orthorhombic Ga3AlP2As2 (Amm2), uniaxial ε_[010] = +2.4%, ε⊥ = 0 | r2SCAN meta-GGA (remark: doubtful: it includes the strain energy of another functional's geometry) | energy relative to the unstrained cell 11.51 meV/atom
trigonal Li4Ga4SSe7 (P3m1) | PET-OMat-S (machine-learned potential) (remark: doubtful: it includes the strain energy of another functional's geometry) | formation energy -0.51 eV per atom